According to r2SCAN+rVV10, a w-AlN(0001) capacitor (Cr(111) electrodes, shorted, V = 0) (8 cation planes thick, bcc Cr strained to fit the film, abrupt single-domain model, at the interface that the polarization points away from) (remark: not checked against measurements; an electrode reconstructed) has a distance from the film's outermost cations to the electrode's first plane of 2.19 Å, a buckling of the electrode's first plane of 0.08 Å, a Bader charge of the nearer half of the electrode of 4.68 e/nm², a mean Bader charge of the film's outermost N of -2.20 e and a greatest height of the film's N beyond its outermost cations of 0.75 Å. At the r2SCAN + harmonic transition-state theory level, interstitial N (N_i) diffusion in AlNi3 (Pm-3m) (N2 atmosphere at 1 bar, treated as a dilute solid solution with no compound precipitation) (remark: not checked against measurements; run without spin, though r2SCAN would give the crystal moments; beyond the dilute limit, so only a formal value) shows a log10 of the permeability in atoms/(m s) (100 °C) of -9.2. According to ωB97M-V/SMD//B3LYP-D4, the first intermediate of NH3-assisted hydrolysis of the Si-Ge bond of the SiGe cluster model SiH2(OH)-GeH3 in aqueous solution (3 further explicit waters, etchant at 1 mol/L, associative path; at this point: adduct) has a Si-Ge Wiberg bond order (bond to the leaving group) of 0.91, an intrinsic atomic orbital charge on the central Si of 0.93 e and an intrinsic atomic orbital charge on the leaving Ge of 0.10 e. According to RPBE//rev-vdW-DF2, Al(N(CH3)2)Cl2 adsorbed on Al/Cu-terminated η2-CuAl(001) (axes b < c < a) (remark: the same calculation in rev-vdW-DF2 missed its lab check on binding energies) has a harmonic free energy of adsorption at 10 Pa (200 °C) of -0.06 eV, a harmonic free energy of adsorption at 10 Pa (300 °C) of 0.23 eV and a harmonic free energy of adsorption at 10 Pa (400 °C) of 0.51 eV.